Simulation summary

formula & space group & case & functional & remark & result \\
\hline
zirconium disilicide & Cmcm, #63 & off-center P on Zr's site & r2SCAN & not checked against measurements & defect formation energy relative to the lowest-energy P site at the Zr-rich limit where a native defect becomes spontaneous 4.72 eV; defect formation energy relative to the lowest-energy P site at the Si-rich limit where a native defect becomes spontaneous 0.03 eV; formation energy relative to the most stable P site, at the midpoint of the chemical potential range 2.38 eV \\
tantalum disilicide & P6$_{2}$22, #180 & P$_\text{Si}$ defect & PBEsol & not checked against measurements & defect formation energy relative to the lowest-energy P site at the Ta-rich limit where a native defect becomes spontaneous 0.00 eV; defect formation energy relative to the lowest-energy P site at the Si-rich limit where a native defect becomes spontaneous 0.02 eV; formation energy relative to the most stable P site, at the midpoint of the chemical potential range 0.00 eV \\
niobium disilicide & P6$_{2}$22, #180 & off-center P on Nb's site & r2SCAN & not checked against measurements & defect formation energy relative to the lowest-energy P site at the Nb-rich limit where a native defect becomes spontaneous 6.87 eV; defect formation energy relative to the lowest-energy P site at the Si-rich limit where a native defect becomes spontaneous 0.06 eV; formation energy relative to the most stable P site, at the midpoint of the chemical potential range 3.46 eV \\
iridium & Fm$\bar{3}$m, #225 & P$_\text{Ir}$ defect & RPBE & not checked against measurements & site energy of P relative to its most favourable site, E$_{f}$ − E$_{f}$,min 0.00 eV \\
TiSi & Pnma & off-center P on Ti's site & r2SCAN & not checked against measurements & defect formation energy relative to the lowest-energy P site at the Ti-rich limit where a native defect becomes spontaneous 6.99 eV; defect formation energy relative to the lowest-energy P site at the Si-rich limit where a native defect becomes spontaneous 0.00 eV; formation energy relative to the most stable P site, at the midpoint of the chemical potential range 3.48 eV \\
nickel monosilicide & Pnma, #62 & P$_\text{i}$ defect & PBEsol & not checked against measurements; a host atom left its site as it relaxed & defect formation energy relative to the lowest-energy P site at the Ni-rich limit where a native defect becomes spontaneous 5.04 eV; defect formation energy relative to the lowest-energy P site at the Si-rich limit where a native defect becomes spontaneous 2.97 eV; formation energy relative to the most stable P site, at the midpoint of the chemical potential range 4.00 eV \\
dinickel silicide & Pnma, #62 & P$_\text{Ni}$ defect, the 4c Ni site whose nearest neighbor is Si at 2.32 Å & PBEsol & not checked against measurements & defect formation energy relative to the lowest-energy P site at the Ni-rich limit where a native defect becomes spontaneous 3.54 eV; defect formation energy relative to the lowest-energy P site at the Si-rich limit where a native defect becomes spontaneous 0.27 eV; formation energy relative to the most stable P site, at the midpoint of the chemical potential range 1.91 eV \\
titanium disilicide & Fddd, #70 & P$_\text{Si}$ defect, with a the shortest axis and c the longest & r2SCAN & not checked against measurements & defect formation energy relative to the lowest-energy P site at the Ti-rich limit where a native defect becomes spontaneous 0.00 eV; defect formation energy relative to the lowest-energy P site at the Si-rich limit where a native defect becomes spontaneous 0.00 eV; formation energy relative to the most stable P site, at the midpoint of the chemical potential range 0.00 eV \\
nickel monoaluminide & Pm$\bar{3}$m, #221 & P$_\text{Ni}$ defect & r2SCAN & not checked against measurements & defect formation energy relative to the lowest-energy P site at the Ni-rich limit where a native defect becomes spontaneous 2.36 eV; defect formation energy relative to the lowest-energy P site at the Al-rich limit where a native defect becomes spontaneous 0.31 eV; formation energy relative to the most stable P site, at the midpoint of the chemical potential range 1.34 eV \\
molybdenum disilicide & I4/mmm, #139 & P$_\text{i}$ defect & RPBE & not checked against measurements; may not be converged with the cell's size & defect formation energy relative to the lowest-energy P site at the Mo-rich limit where a native defect becomes spontaneous 6.57 eV; defect formation energy relative to the lowest-energy P site at the Si-rich limit where a native defect becomes spontaneous 3.90 eV; formation energy relative to the most stable P site, at the midpoint of the chemical potential range 5.24 eV \\
tungsten & Im$\bar{3}$m, #229 & P$_\text{W}$ defect & RPBE & not checked against measurements & site energy of P relative to its most favourable site, E$_{f}$ − E$_{f}$,min 0.00 eV \\
RuAl & Pm-3m & interstitial P & RPBE & not checked against measurements; a host atom left its site as it relaxed; may not be converged with the cell's size & defect formation energy relative to the lowest-energy P site at the Ru-rich limit where a native defect becomes spontaneous 4.21 eV; defect formation energy relative to the lowest-energy P site at the Al-rich limit where a native defect becomes spontaneous 3.17 eV; formation energy relative to the most stable P site, at the midpoint of the chemical potential range 3.69 eV \\